Computed values

compound; symmetry; functional; result
C13H14O2; No. 4; r2SCAN+rVV10; energy separation between the two highest valence bands 0.00 eV
La3AgZn8; No. 160; r²SCAN; "bare intraband plasma frequency ħω_p 3.13 eV; lowest unscreened intraband plasma energy over electric-field directions 2.89 eV; energy of the lowest-lying plasmon 11.73 eV; plasmonic figure of merit −ε′/ε″ at 633 nm 0.50; solar absorptivity of the opaque material 31 %; T_lum (film thickness 10 nm) 20 %"
YNiP; No. 187; r²SCAN; "mean Bader basin volume V_Bader of Y 14.5 Å³; mean Bader basin volume V_Bader of Ni 15.6 Å³; mean Bader basin volume V_Bader of P 20.7 Å³"
Rb3LiZn2F9; No. 164; r²SCAN; "minimum zinc–fluorine bond distance d_min 1.95 angstrom; minimum lithium–fluorine bond distance d_min 2.12 angstrom; minimum rubidium–fluorine bond distance d_min 2.85 angstrom"